First-principles data

| Crystal | Symmetry | Case | Functional | Remark | Result |
|---|---|---|---|---|---|
| reaction Ru(CH3C(O)CHC(CH2)O)(acac)(CO)2* → Ru(acac)(CO)2* + CH3C(O)CHC(CH2)O* on Al/Ru-terminated RuAl(110) | - | acac: acetylacetonate | harmonic transition-state theory on rev-vdW-DF2 | this method missed its lab check on barriers; the barrier may be far too high, as the path may not begin at the reactant's lowest pose | base-10 logarithm of the forward reaction rate constant in s⁻¹ at 200 °C 8.2; base-10 logarithm of the forward reaction rate constant in s⁻¹ at 300 °C 9.3; base-10 logarithm of the forward reaction rate constant in s⁻¹ at 400 °C 10.2; log10 kb (s⁻¹ per site, unit coverages) at 300 °C 3.1 |
| α-cristobalite SiO2(101) with a single-silanol density of 4.9 nm⁻² | - | band of the bend of OH bonded to Si (the highest in wavenumber of 3 such; one mode per cell) at the reacting site after the step Hf-O-H* + ZnEt2 → Hf-O-ZnEt* + C2H6 (earlier: HfCl4 binds at O-H and loses Cl as HCl, then H2O replaces the grafted group's Cl with OH, releasing HCl (three times)), 1.6 nm² cell | r2SCAN+rVV10 | such values missed their lab check in r2SCAN+rVV10; the product may have lower forms | ν̃_harm 1085 cm^-1; vibrational wavenumber in the harmonic approximation with hydrogen exchanged for deuterium 798 cm^-1 |
| bare monoclinic HfO2(-111) | - | ligand transfer O* + TaF5 → O-TaF4* + F*, which hands F to a top Hf atom (originally bonded to 6 O), 1.31 nm² cell | HSE06-D3(BJ)//r2SCAN+rVV10 | not checked against measurements; a higher saddle may lie on the way | ΔE‡ relative to the adsorbed state 0.69 eV; ΔETS (relative to the separated reactants) -2.88 eV; Ea,rev 0.49 eV |
| N2H4(a) → NH2NH(a) + H(a) on the Mo(321) surface with a preadsorbed chlorine density of 7.2 atoms/nm² | - | 1.11 nm² cell | optB88-vdW//rev-vdW-DF2 | the same calculation in rev-vdW-DF2 missed its lab check on clean surfaces' barriers; any barrier to entering the layer is left out | ETS relative to the gas-phase reactant -1.04 eV |
| H/Si(110) (H-capped everywhere but the reacting site) | - | band of the umbrella of GeH3 bonded to Ge (2 modes per cell) at the reacting site after the step Ge2H6(g) → GeH3* + GeH3* (at two bonded surface atoms (bare Ge and bare Ge)), 1.3 nm² cell | rev-vdW-DF2 | not checked against measurements; the product may have lower forms | infrared intensity per cell for polarization perpendicular to the surface 130 km/mol |
| chd adsorbed on Ru(0001) precovered with 7.9 CO per nm² | - | 1.02 nm² cell, chd: 1,3-cyclohexadiene | r2SCAN+rVV10//rev-vdW-DF2 | the same calculation in rev-vdW-DF2 missed its lab check on clean surfaces | adsorption energy (negative values indicate binding) -2.11 eV; ΔE_ads relative to the clean surface (positive = weaker adsorption) 0.78 eV |
| bare (0001)-oriented β-Si3N4 surface | - | O atom (bonded to H and O, and to Si of the surface) of intact adsorbed H2O2, coverage 0.67 per nm² | r2SCAN on r2SCAN+rVV10 geometries | the surface is metastable, as it has a lower form; at best metastable, as a reacted form is lower | Q_Bader of O (ground state) -0.90 e |
| adsorbed CH3 on the silicon-terminated (111) surface of NiSi2 already bearing 5.2 CH2CHCH2 per square nanometer | - | 1.15 nm² cell | r2SCAN+rVV10//rev-vdW-DF2 | the same calculation in rev-vdW-DF2 missed its lab check on clean surfaces; the surface itself rearranges; the layer has a lower arrangement that the search missed; the search may have missed a lower arrangement of the layer | adsorption energy (negative values indicate binding) -2.14 eV; ΔE_ads relative to the clean surface (positive = weaker adsorption) 0.57 eV |
| α-Al2O3 | - | C_{Al}-F_{O} complex, charge +3, spin 1/2, about C1 symmetry, nucleus: O with 3 Al at 1.88 to 2.00 Å, with the most spin | r2SCAN on HSE06 geometries | in a test radical the isotropic part was over 25% off the all-electron value | isotropic hyperfine parameter a for ¹⁷O -88.6 MHz; A_dip(¹⁷O) (A∥ = A_iso + 2A_dip) -105 MHz |
| SiHCl3 + CH3SH → SiHCl2SCH3 + HCl (gas-phase protonolysis) | - | - | PBE0-D3(BJ)//ωB97X-D3(BJ) | - | ΔH of reaction at 298 K 24.6 kJ mol⁻¹ |
| ZnInGaO4 | R3m | point defect Na_{Zn} | DD-RSH-CAM | - | off-center distance of the Na dopant, charge state +1 0.06 Å |
| hexagonal La2O3 | - | N_{O}-Vac_{La} complex, charge -3, spin 1/2, on the O site with 6 La at a mean 2.73 Å, about C1 symmetry, nucleus: O with 4 La at 2.35 to 2.46 Å, 4.32 Å from the atom with the most spin | PBEsol on HSE06 geometries | - | isotropic hyperfine parameter a for ¹⁷O -0.77 MHz; A_dip(¹⁷O) (A∥ = A_iso + 2A_dip) -0.99 MHz; ¹⁷O nuclear quadrupole coupling e²Qq/h -0.60 MHz; spin density integrated over the atom's Voronoi cell 0.006 electrons |
| fluorinated monoclinic ZrO2(001), with 7.5 bridging F per nm², after replacing 1.9 O per nm² by 2 F each | - | 1.07 nm² cell | r2SCAN+rVV10 | a rebuilt layer, which a real surface needn't reach | highest occupied energy level in the top half of the slab with respect to vacuum -8.91 eV; LUMO level of the upper half of the slab relative to vacuum -4.38 eV |
| non-crystalline WO3 | - | reaction W-O + HF → W-F + H-O of one molecule with one W-O bond, at one 1.71 Å bond picked for a low transition state, with the attacked W bonded to 5 O, and the leaving O to 1 W | PBE0-D3(BJ) on r2SCAN+rVV10 geometries | barely checked against measurements; a learned potential made the glass; its cells are open ones, with large voids; probably about 0.2 eV too low, to judge by coupled cluster on molecules; the search is unsure in glasses with a metal; the attacked bond doesn't fully break; a higher saddle may lie on the way | E(TS) − E(free molecule) − E(empty glass) -0.31 eV; activation energy relative to the molecule's lowest-energy state next to the bond 0.00 eV |
| gaseous Mg(OiPr)2 | - | name: diisopropoxomagnesium | ωB97M-V//ωB97X-D3(BJ) | not checked against measurements | vertical IE 9.32 eV; adiabatic IP 8.85 eV; adiabatic electron affinity (EA_a) 0.31 eV; negative-ion vertical detachment energy 1.15 eV |
| wurtzite AlN | P63mc | Hf on Al's site next to Zn on Al's site, charge +1, spin 1/2, about Cs symmetry, nucleus: Al with 4 N at 1.89 to 1.90 Å, 2.89 Å from the atom with the most spin | r2SCAN on HSE06 geometries | - | quadrupole coupling constant CQ(²⁷Al) 1.53 MHz; spin density integrated over the atom's Voronoi cell -0.003 electrons |
| antipolar orthorhombic (Pbca) ZrO2 with Ca on 6.25% of the cation sites and compensating vacancies on 3.12% of the O sites | - | clamped to the polar phase's (111) plane at -2% biaxial strain, in its own lowest orientation, one quasi-random Zr30Ca2O62 cell | r2SCAN+rVV10 | - | Bader charge of Ca (average) 1.59 e; Bader charge of Zr (average) 2.68 e; Bader charge of O (average) -1.35 e |
| amorphous 2:1:3 indium-gallium-zinc oxide | - | O atom (bonded to 1 In, 1 Ga and 1 Zn at 1.85 to 2.16 Å), defect-free, quenched sample 5 | r2SCAN with semicore states | such values missed their lab check; a learned potential made the glass | C_Q (e²qQ/h) of ¹⁷O 5.07 MHz |
| amorphous 3:2:1 indium-gallium-zinc oxide | - | In atom (neighbours O at 2.05, 2.11, 2.11, 2.13 and 2.28 Å; nearest metal Ga at 2.84 Å; 2.27 Å from the defect) at an O vacancy (charge +2; the missing O was bonded to 1 In, 2 Ga and 1 Zn; nearest metals In at 2.3 Å, Ga at 2.3 Å, Ga at 2.4 Å, Zn at 2.9 Å and Ga at 3.0 Å) | HSE06 ΔSCF on r2SCAN geometries | not checked against measurements; a learned potential made the glass; without the cell's charged background, about 0.2 eV higher per unit of positive charge | In 3d core-level shift (CLS) from the mean In binding energy in the pristine film 0.54 eV |
| zircon-type ZrSiO4 | - | Vac_{O}-Vac_{O} complex, charge -1, spin 1/2, about C2 symmetry, nucleus: O with 1 Si at 1.64 Å and 2 Zr at 2.12 to 2.23 Å, 2.23 Å from the atom with the most spin, mean of 2 alike | HSE06 hybrid DFT | this charge is never the stable one | isotropic hyperfine parameter a for ¹⁷O 0.19 MHz; A_dip(¹⁷O) (A∥ = A_iso + 2A_dip) -1.63 MHz; ¹⁷O nuclear quadrupole coupling e²Qq/h -3.31 MHz; ηQ 0.69; spin density integrated over the atom's Voronoi cell 0.026 electrons; PAW-sphere p spin population of the atom 0.003 electrons |
| pristine anatase TiO2(001) | - | etch step CH2F2(g) → CH2 (on 2 O) + 2 F (each on 1 Ti), with the surface's Ti-O and Ti-O parted (CH2F2 breaking its C-F bond), 1.28 nm² cell | RPBE//r2SCAN+rVV10 | not checked against measurements; the surface is metastable, as it has a lower form | adsorption energy of the unreacted molecule (negative = exothermic) 0.18 eV; reaction energy referenced to the separated reactants -3.49 eV |
| ZrO2 on Si(001) with an interfacial SiO2 layer | - | Si atom (bonded to 2 O at 1.63 to 1.64 Å and 2 Si at 2.32 to 2.36 Å; 5.8 Å from the defect's centre; 0.5 Å into the Si from the Si/SiO2 interface at the channel's upper face) at interstitial H (charge -1; 2.8 Å into the amorphous SiO2 from the Si/SiO2 interface at the channel's upper face) in a stack | PBEsol ΔSCF on HSE06 geometries | atoms' shifts narrowly missed their lab check; one small model of the interface; atoms move off their sites; the frozen core made Si's shifts 12% too large in test molecules | Si 2p CLS vs. the same atom with the defect absent -0.03 eV; Si 2p binding-energy shift excluding final-state screening, vs. the same atom with no defect -0.04 eV; final-state component of the Si 2p CLS vs. the same atom in the defect-free cell 0.01 eV |
| 4H-SiC | - | point defect K_{Si}, 4H polytype, quasi-cubic (k) Si site, charge +1, 2 unpaired electrons, no free-carrier scattering, 1e20 defects/cm³, 300 K, relaxation-time approximation | HSE06 (partly with r2SCAN force constants) + T-matrix and Boltzmann transport | the same calculation in r2SCAN missed its lab check on dopants that give free carriers; the defect's scattering is probably a little low; leaves out scattering by the defect's spin or reorientation; from a small supercell, whose images affect the defect strongly | ν at 50% cumulative κL 2.6 THz; phonon mean free path Λ corresponding to a normalized cumulative thermal conductivity of 50% 1400 nm |
| Mo/Si-terminated tetragonal MoSi2(110) with one Mo atom at 0.1 Å depth replaced by Zr | - | - | RPBE on rescaled rev-vdW-DF2 geometries | the same calculation in rev-vdW-DF2 missed its lab check on pure metals | E_f(Zr_Mo) with respect to solid Zr and Mo -0.55 eV; solute segregation energy (zero at the corresponding site 4.6 Å deep, negative where this site is more stable) -1.58 eV |
| h-BN | P63/mmc | C_{B}-C_{N} complex, at the measured lattice, charge -1, spin 1/2, about C2v symmetry, nucleus: B with 3 N at 1.44 to 1.46 Å, 2.49 Å from the atom with the most spin, mean of 2 alike | HSE06 hybrid DFT | in a test radical the isotropic part was over 25% off the all-electron value | ¹¹B Fermi contact term A_iso 2.53 MHz; ¹¹B anisotropic hyperfine constant b (A∥ = a + 2b) 1.77 MHz |
| amorphous In-Ga-Zn oxide (In:Ga:Zn = 1:3:6) | - | Zn atom (bonded to 4 O; to 5 O without the defect; 2.31 Å from the defect) at an O vacancy (charge 0; the missing O was bonded to 2 Ga and 2 Zn; nearest metals Ga at 1.5 Å, Zn at 1.6 Å, Zn at 2.3 Å, Ga at 2.7 Å and Ga at 3.5 Å) | r2SCAN meta-GGA | such values missed their lab check; a learned potential made the glass | ⁶⁷Zn C_Q -20.4 MHz; asymmetry parameter η of the electric field gradient tensor 0.67 |